HSE gives a neutral Fe vacancy in Ba3ScFe2O9 in P-3m1 (30-atom cell, from the pure elements) (remark: doubtful: it includes the strain energy of another functional's geometry) an E_f of 8.6 eV.
r²SCAN gives a (100)-oriented surface of Sr2MgRhO6 in I4/m (5.5 Å film) (remark: not the ground state) an ionisation energy of 5.6 eV.
r²SCAN predicts that BaTa6O16 in Amm2 has an a-axis length of 3.881 Å, a b of 10.28 Å and a cell length c of 15.13 Å.
rVV10 predicts that the point defect Cu_{i}[0] in CdHg2S2Se in C2 (24-atom cell, from the pure elements) has an E_f of 0.9 eV.
r²SCAN gives CaF2-type PtAl2 a DOS near EF (about ±0.4 eV) of 0.375 states/eV per atom.
HSE predicts that the point defect S_{I} (site 3 of 6) in ReI3 in P21/m (1 in 18) (remark: doubtful: it includes the strain energy of another functional's geometry) has a substitutional energy of 1.0 eV.
HSE predicts that the point defect Au_{Mg} in MgSn2 in P-62m (1 in 12) (remark: doubtful: it includes the strain energy of another functional's geometry) has a substitutional energy of 0.0 eV.
r²SCAN gives the point defect Sn_{S}[0] (next to 2 Sn and 1 V) in VSn3S8 in R-3m (24-atom cell) a DOS near EF (about ±0.4 eV) of 0.127 states/eV per atom, an electron spin polarization in an energy window around EF of 66.67 %, a net magnetic moment of the simulation cell (spin only) of 3.999 μ_B and a highest spin moment of any atom of 1.790 μ_B.